DFT results

* monoclinic BaZnGaF7 (P21/c, no. 14): r2SCAN (remark: without LO-TO splitting) highest phonon wavenumber at q = 0 (without LO–TO splitting) 557 cm^-1
* MgZnF4 (Pnc2): r2SCAN lattice vibrational free energy at 50 K 54 meV per atom, lattice vibrational free energy at 100 K 53 meV per atom, lattice vibrational free energy at 200 K 43 meV per atom, lattice vibrational free energy at 298 K 25 meV per atom, lattice vibrational free energy at 600 K -69 meV per atom, lattice vibrational free energy at 1000 K -251 meV per atom
* cubic cesium magnesium ferrocyanide (Fm-3m, no. 225): r2SCAN α_e 9.99, hole Fröhlich parameter α_h 13.6, mean polar LO phonon energy 19 meV
* orthorhombic Ba3MgGe2 (Ibam, no. 72): HSE06 + spin-orbit coupling σ_a/τ (undoped, 300 K) 0.00026 ×10¹⁸ per Ω m s, σ_a/τ (undoped, 600 K) 0.080 ×10¹⁸ per Ω m s, σ_a/τ (undoped, 900 K) 0.66 ×10¹⁸ per Ω m s, conductivity-to-relaxation-time ratio (undoped, b direction, 300 K) 7.1e-05 ×10¹⁸ per Ω m s, conductivity-to-relaxation-time ratio (undoped, b direction, 600 K) 0.024 ×10¹⁸ per Ω m s, conductivity-to-relaxation-time ratio (undoped, b direction, 900 K) 0.23 ×10¹⁸ per Ω m s
* cubic neodymium zirconium oxide (Fd-3m, no. 227), at 300 K: r2SCAN force from third-order IFCs as % of that from second-order IFCs at classical thermal displacements 14, percentage contribution of four-phonon processes to the scattering of heat-carrying phonons 14, percent of lattice heat conduction due to interband phonon tunneling 33
* monoclinic BaFeN2 (C2/c, no. 15): r2SCAN mean phonon frequency 302 cm^-1, Θ_D from the first moment of the phonon DOS 580 K, maximum phonon gap 49 cm^-1, zero-point energy correction 56.2 meV per atom, mass-specific isochoric heat capacity at 298 K 0.364 J/g·K
* rhombohedral AlSiTe (R-3m, no. 166): r2SCAN + spin-orbit coupling (remark: The undoped crystal's own electrons and holes change the coefficient by 10 μV/K or more up to 10¹⁸ per cm³ at 900 K, and the second set's often at heavier doping and lower temperature too. Those values hang on the gap, and on giving electrons and holes the same relaxation time. r2SCAN usually makes a gap too narrow. HSE06 gives these bands a gap of 1.44 eV) intrinsic carrier concentration at 600 K 1.4e+15 cm^-3, intrinsic carrier concentration at 900 K 1e+17 cm^-3
* monoclinic Ag2CdSiTe2Se2 (C2, no. 5): r2SCAN+rVV10 (remark: without LO-TO splitting) highest phonon wavenumber at q = 0 (without LO–TO splitting) 401 cm^-1